Calculated properties

| compound | space group | case | method | remark | result |
|---|---|---|---|---|---|
| a single Fe adatom at an A step (with a square microfacet) of Pd(111) | - | - | PBEsol | the adatom is metastable, as it's lower once it enters or rearranges the surface | energy at the step's foot relative to the terrace -1.019 eV |
| gaseous MoO2Cl2 | - | name: dichlorodioxomolybdenum | binary-encounter-Bethe (BEB) theory on G0W0 levels//ωB97X-D3(BJ) | not checked against measurements | peak total electron-impact ionization cross section 13.3 Å²; electron energy at the peak of the ionization cross section 82 eV |
| amorphous Ga-Zn oxide (Ga:Zn = 2:1) | - | Ga atom (bonded to 4 O at 1.84 to 1.86 Å), defect-free, quenched sample 5 | r2SCAN with semicore states | such values missed their lab check; a learned potential made the glass; the sign means little, as η is near 1 | quadrupole coupling C_Q of ⁷¹Ga 14.5 MHz |
| 4H-silicon carbide | - | interstitial Cl atom (Cl_i), polytype 4H, defect charge +1, excl. free-carrier scattering, directional avg. | PBEsol (partly with r2SCAN force constants) + T-matrix and Boltzmann transport | the same calculation in r2SCAN missed its lab check on dopants that give free carriers; the defect's scattering is probably a little low | lattice thermal conductivity at 300 K (1e17 defects/cm³) 424 W/(m K); lattice thermal conductivity at 300 K (1e18 defects/cm³) 411 W/(m K); lattice thermal conductivity at 300 K (1e19 defects/cm³) 343 W/(m K); lattice thermal conductivity at 300 K (1e20 defects/cm³) 198 W/(m K); lattice thermal conductivity at 300 K (1e21 defects/cm³) 90.3 W/(m K) |
| amorphous multicomponent oxide with In, Ga and Zn cations in a mole ratio of 1:4:1 | - | O atom (neighbours Ga at 1.87 Å (which has 4 O), In at 2.11 Å (5 O), In at 2.22 Å (5 O); 2.62 Å from the defect) at an O vacancy holding one H (charge +1; as H on metal; the missing O was bonded to 1 In and 2 Ga; nearest metals Ga at 1.8 Å, Ga at 1.9 Å, In at 2.4 Å, Ga at 3.2 Å and Ga at 3.5 Å) | LAK ΔSCF on r2SCAN geometries | not checked against measurements; a learned potential made the glass; without the cell's charged background, about 0.2 eV higher per unit of positive charge | core-level O 1s binding-energy shift (relative to its element's mean in the defect-free film) 0.25 eV |
| cubic-phase TaN (100) surface, bare before adsorption, with 5.2 × 10¹⁴ F atoms/cm² adsorbed | - | reaction F(g) → F(surface), 0.77 nm^2 surface supercell | r2SCAN+rVV10 | not checked against measurements; r2SCAN+rVV10's magnetism here may be an artefact; the starting surface has a lower form | mean reaction energy (from zero up to this coverage) -5.74 eV |
| diamond cubic silicon | Fd-3m | Ge–Zn complex (GeSi–ZnSi), N↑ − N↓ equivalent to 2 μB at q = 0 and 1 μB at q = -1 | r²SCAN | the spin is unsure; depends on the cell's size | mass-weighted displacement ΔQ between the charge states (0/-1) 1.03 amu^½ Å; largest displacement of an atom between the charge states (0/-1) 0.06 Å |
| o-Hf0.5Zr0.5O2(100)/a-SiO2 heterostructure | - | Zr atom (bonded to 6 O at 1.98 to 2.25 Å; 2.5 Å from the defect's centre; 6.5 Å into the orthorhombic Hf0.5Zr0.5O2 from the other interface) at an O vacancy (charge +2; 4.5 Å into the orthorhombic Hf0.5Zr0.5O2 from the interface) in a stack | HSE06 ΔSCF | atoms' shifts narrowly missed their lab check; one small model of the interface; the alloy is an ordered stand-in; includes a wider rearrangement of the stack | core-level Zr 3d binding-energy shift (relative to the same atom without the defect) 0.21 eV |
| InGaZnO4 in a low-density amorphous state at 5.24 g/cm³ | - | O atom (of a hydroxyl; neighbours Ga at 1.88 Å (which has 4 O), Zn at 2.17 Å (4 O); H at 0.972 Å; 0.97 Å from the defect) at interstitial H (charge +1; as a hydroxyl; nearest metals Ga at 2.4 Å, Zn at 2.7 Å, Zn at 2.9 Å, Zn at 2.9 Å and Ga at 3.1 Å), 1 eV smearing, energy calibration from the experimental ZnO peak position | LAK with a full core hole on r2SCAN geometries | not checked against measurements; a learned potential made the glass | peak cross-section of the O K-edge absorption (the only peak) 1.51 Mb |
| monoclinic hafnium oxide | P21/c | F–Lu complex (FO–LuHf), charge -1, spin 1/2, on the O site with 3 Hf at a mean 2.08 Å, about C1 symmetry, nucleus: Hf with 7 O at 2.07 to 2.25 Å, 3.2 Å from the atom with the most spin | DD-PBE0 on HSE06 geometries | - | net spin on the atom (in its Voronoi cell) 0.164 electrons |
| monoclinic ZrO2 | P21/c | Mg on Zr's site next to Nb on Zr's site, charge -2, spin 1/2, about C1 symmetry, nucleus: Mg with 6 O at 2.04 to 2.28 Å, part of the defect, 3.16 Å from the atom with the most spin | PBEsol on HSE06 geometries | the isotropic part lacks core polarization | isotropic ²⁵Mg hyperfine coupling a -1.29 MHz; axial ²⁵Mg hyperfine coupling b (A∥ = a + 2b) -0.14 MHz |
| amorphous In-Ga-Zn oxide (In:Ga:Zn = 2:1:2) | - | O atom (bonded to 2 In, 1 Ga and 1 Zn; 2.60 Å from the defect) at interstitial H (charge -1; as H on metal; nearest metals Zn at 1.6 Å, Ga at 1.8 Å, In at 2.8 Å, In at 3.1 Å and In at 3.3 Å) | r²SCAN | such values missed their lab check; a learned potential made the glass; usually not the lowest form at this charge | quadrupole coupling C_Q of ¹⁷O -2.80 MHz; field-gradient asymmetry η 0.48 |
| In2O3 (amorphous) | - | O atom (bonded to 4 In; 3.51 Å from the defect) at interstitial H (charge +1; as a hydroxyl; nearest metals In at 2.6 Å, In at 2.7 Å, In at 2.7 Å, In at 2.9 Å and In at 2.9 Å) | LAK on r2SCAN geometries | such values missed their lab check; a learned potential made the glass | quadrupole coupling C_Q of ¹⁷O 2.82 MHz |
| tetragonal niobium trialuminide (NbAl3) | I4/mmm | vacancy-mediated Rh diffusion, Al sublattice, paired with V_Al, rich limits at the elemental references or the onset of spontaneous vacancy formation, other compounds not considered | RPBE on r2SCAN geometries | the same calculation in r2SCAN missed its lab check; diffusion in real samples may be far faster | activation energy of diffusion with equilibrium vacancies (Nb-rich) 3.39 eV; activation energy of diffusion with equilibrium vacancies (Al-rich) 3.95 eV |
| conversion of the ring species cyclo[C(CH2)CHCHCHCH]* to cyclo[C(CH)CHCHCHCH]* with release of H* onto Ir(100) | - | - | harmonic transition-state theory on RPBE//rev-vdW-DF2 | - | log10 of the forward rate constant in s⁻¹ (200 °C) 4.8; log10 of the forward rate constant in s⁻¹ (300 °C) 6.2; log10 of the forward rate constant in s⁻¹ (400 °C) 7.2; log10 of the backward rate constant in s⁻¹ (300 °C, per site at unit coverages) 7.1; log10 of the reaction probability per collision from the gas (300 °C) 0.0 |
| β-Si3N4(0001) (NH2: 6.0 nm⁻², NH: 6.0 nm⁻²) | - | band of the bend of CH bonded to two C and Hf (mixed with the C-C stretch of CH bonded to two C and Hf; the 2nd highest in wavenumber of 5 such; 3 modes per cell) at the reacting site after the step N-H* + Hf(MeCp)2Me(OMe) → N-Hf(MeCp)2(OMe)* + CH4, supercell cross-section 1.5 nm² | rev-vdW-DF2 | not checked against measurements; the product may have lower forms | infrared intensity (per cell, field normal to the surface) 1.0 km/mol |
| non-defect La-O bond near the interface of a-HfO2 covered by a-La2O3 | - | 0.9 Å into the amorphous HfO2 from interface 1, total charge 0, reaction: La-O + H2 → La-H + H-O | HISS + transition-state theory with a kT/h prefactor | one path at one site in one model; the H2 is bound to the site; not checked against measurements | log10 of the zero-point-corrected forward rate per second (at 125 °C) 7.2; log10 of the zero-point-corrected forward rate per second (at 400 °C) 9.8; log10 of the zero-point-corrected reverse rate per second (at 125 °C) 8.6; log10 of the zero-point-corrected reverse rate per second (at 400 °C) 10.6 |
| dissociation of H from adsorbed BHOC(CH3)(CHC(CH3)(O)), leaving BOC(CH3)(CHC(CH3)(O))* with H* also adsorbed, at Mo(111) | - | - | harmonic transition-state theory on optB88-vdW//rev-vdW-DF2 | the same calculation in rev-vdW-DF2 missed its lab check on barriers | log10 of the forward rate constant in s⁻¹ (200 °C) 11.5; log10 of the forward rate constant in s⁻¹ (300 °C) 11.8; log10 of the forward rate constant in s⁻¹ (400 °C) 12.0; log10 of the backward rate constant in s⁻¹ (300 °C, per site at unit coverages) 10.4 |
| rhombohedral InGaZnO4 (R3m) with Ce substituting for 11.1% of the In (1.4×10²¹ dopants per cm³) | - | crystal with separate Ga and Zn layers, neutral dopants in a periodic supercell, undoped r2SCAN lattice parameters, without SOC | r²SCAN | not checked against measurements; dopant states pin the Fermi level, so the carrier count is an estimate | magnetic moment per dopant 0.75 μB; magnetic moment on Ce 0.69 μB; magnetic moment on Ce's neighbors -0.04 μB |
| fluorine adatom defect on an unsupported 2H-WSe2 monolayer with 4% in-plane biaxial tensile strain | - | - | rev-vdW-DF2 | not checked against measurements | binding energy of the free neutral atom to the sheet (positive if bound) 1.95 eV |
| α-Al2O3 | R-3c | Ga on Al's site next to interstitial Cu, charge +3, spin 1, about C1 symmetry, nucleus: Ga with 6 O at 1.85 to 2.20 Å, part of the defect, 3.78 Å from the atom with the most spin | r2SCAN on HSE06 geometries | - | quadrupole coupling eQVzz/h of ⁶⁹Ga 17.1 MHz; net spin on the atom (in its Voronoi cell) 0.002 electrons |
| Ge dangling bond (backed by two Ge and one Si) with added OH near the interface of SiO2 on relaxed Si0.25Ge0.75(001) | - | in the Si0.25Ge0.75, 0.5 Å away from interface 2 | HSE06 | one site in one model; the passivant doesn't stay bonded at the defect; the defect moves or rebonds away from this site; its rebonding leaves an atom further out short of a bond | net spin moment (charge state -2) 0.00 μB |
| cassiterite (SnO2) | - | substitutional rhenium impurity at the tin site, net spin 2 μB at charge +1 and 3 μB at charge 0 | r2SCAN + one-dimensional multiphonon theory with HSE06 coupling | one charge would lose its carrier to a band; other routes probably dominate; depends on where the coupling is taken; such values missed their lab check badly, and real capture can be far faster | direct multiphonon capture cross-section at 300 K (electron capture at charge +1) 6e-22 cm² |
| gaseous Ta(NEt)Cl3 | - | name: trichloro(ethylimido)tantalum | binary-encounter-Bethe (BEB) theory on G0W0 levels//ωB97X-D3(BJ) | not checked against measurements | electron-impact ionization rate coefficient (Maxwellian electrons, kT = 2 eV) 4.3e-16 m³/s; electron-impact ionization rate coefficient (Maxwellian electrons, kT = 3 eV) 4.1e-15 m³/s; electron-impact ionization rate coefficient (Maxwellian electrons, kT = 5 eV) 2.9e-14 m³/s; electron-impact ionization rate coefficient (Maxwellian electrons, kT = 10 eV) 1.6e-13 m³/s |
| cubic aluminum antimonide (AlSb) | F-43m | substitutional Na impurity at the Al site (NaAl), defect charge -2, concentration 1e20 cm⁻³, carrier-phonon scattering not included | r2SCAN + T-matrix and Boltzmann transport | this method missed its lab check on dopants that give free carriers; the defect's scattering is probably a little low | mean phonon-defect scattering rate (0.5 THz) 0.32 ns⁻¹; mean phonon-defect scattering rate (1 THz) 38 ns⁻¹; mean phonon-defect scattering rate (1.5 THz) 80 ns⁻¹; mean phonon-defect scattering rate (2 THz) 90 ns⁻¹; mean phonon-defect scattering rate (3 THz) 68 ns⁻¹ |
| amorphous In-Ga-Zn oxide (In:Ga:Zn = 1:3:6) | - | Ga atom (bonded to 4 O; 2.58 Å from the defect) at an O vacancy holding one H (charge -1; as H on metal; the missing O was bonded to 1 In, 1 Ga and 2 Zn; nearest metals Zn at 1.5 Å, Ga at 1.7 Å, Zn at 2.0 Å, In at 2.6 Å and Ga at 3.5 Å) | LAK on r2SCAN geometries | such values missed their lab check; a learned potential made the glass; metals trap two of the electrons, and in HSE06 such forms are almost never as stable as charge +1; the sign means little, as η is near 1 | quadrupole coupling C_Q of ⁷¹Ga -22.1 MHz |
| amorphous phase of Al2SiO5 | - | reaction Al-O + HCl → Al-Cl + H-O of one molecule with one Al-O bond, one typical reaction site, bond length 1.75 Å, first shell of the attacked Al: 4 O, of the leaving O: 1 Si and 2 Al at 116° and 150° to the bond | r2SCAN+rVV10 | this method missed its lab check on reaction energies; a learned potential made the glass; other bonds change too; the search is unsure in glasses with a metal; the attacked bond doesn't fully break | reaction energy (from the free gas and the empty glass, negative if favourable) 2.32 eV |
| wurtzite aluminum nitride | P63mc | Mg–Mg complex (MgAl–MgAl), charge state 0, S = 1, approximately Cs symmetry | HSE06 | - | net spin on all the Al atoms -0.01 electrons; net spin on all the Mg atoms 0.05 electrons; net spin on all the N atoms 1.96 electrons |
| SiO2(101) (α-cristobalite, 4.9 single silanols/nm²) | - | band of the O-H stretch of weakly hydrogen-bonded OH bonded to Si (one mode per cell) at the reacting site after the step O-H* + Hf(OiPr)4 → O-Hf(OiPr)3* + iPrOH, supercell cross-section 1.6 nm² | PBEsol | another conformer than in r2SCAN+rVV10; the product may have lower forms | mean length of the stretching bonds 0.984 Å |
| reaction AlH3(N(CH3)3)* → AlH2(N(CH3)3)* + H* on Ru(0001) precovered with 1.3 hfac per nm² | - | 1.59 nm² cell, hfac: hexafluoroacetylacetonate | optB88-vdW//rev-vdW-DF2 | the same calculation in rev-vdW-DF2 missed its lab check on clean surfaces' barriers; the clean surface's value is doubtful; the clean surface's cell may differ in width | energy of the transition state less that on the clean surface, both relative to the gas -0.59 eV |
| C interstitial in an Ru(0001)-electroded amorphous Al2O3 stack | - | interface 1, 1.1 Å from the electrode's surface plane, 10.5×10¹³ /cm² | PBEsol | one site in one model | number of Bader electrons that the electrode gains from the defect -0.56; Bader charge of the C atom -0.62 e |
| amorphous La2O3 with one added Ag atom | - | defect charge +1, E_F at mid-gap, mean over cells (lowest-energy site in each) | PBEsol on r2SCAN geometries | not checked against measurements; a learned potential made the glass; the glass settled further in some cells | solution energy (against bulk Ag) 0.92 eV; solution energy (against a free Ag atom) -2.17 eV |